Calculated properties

Task: estimate the DFT-r2SCAN result for BiPbF7 [P21].
Answer: theoretical bandgap 2.38 eV

Q: What does DFT-r2SCAN give for In2ZnY2 [C2/m]?
A: The magnetic polarization J is 0.053 T and the spin polarization P at the Fermi energy is 28 %.

Q: What does DFT-r2SCAN give for Γ phase (Zn9Fe4)?
A: The enthalpy of formation is -0.03 eV per atom.

Q: What does r²SCAN + SOC give for Nb3Cl7 [Cmce]?
A: The electronic band gap at the r2SCAN+SOC level is 1.05 eV.

Q: What does DFT-r2SCAN give for ZnIr2La4 [Cm]?
A: The DOS(E_F) is 0.74 per eV per atom.

Q: What does DFT-r2SCAN give for PuCe4N5 [I4/mmm]?
A: The theoretical bandgap is 0.00 eV.

Task: estimate the DFT-r2SCAN result for Al3Co2Si [Fd-3m].
Answer: real part of the dielectric function at 633 nm 2.8 and imaginary part of the dielectric function at 633 nm 20

Q: What does DFT-r2SCAN give for U2PS [R-3m]?
A: The average interband ε₂ between 800 and 2500 nm is 18.